First-principles data

O-deficient site (V_O) with added H close to the a-HfO₂/a-Al₂O₃ interface, within non-crystalline Al₂O₃, 5.0 Å from interface no. 1
functional: TASK
remark: one site in one model; shallow levels aren't counted; the passivant doesn't stay bonded at the defect; includes a wider rearrangement of the stack; its depth differs with its charge
equilibrium charge state for E_F = E_VBM of a-HfO₂: 3 e
stable charge state with the Fermi level at the conduction band minimum of a-HfO₂: -1 e